Simulation summary

When Si: silicon with 1 C added and 3 Si removed, in charge state −2, structure a87038 is calculated with PBEsol, the E_rel (start = 0) is -0.19 eV.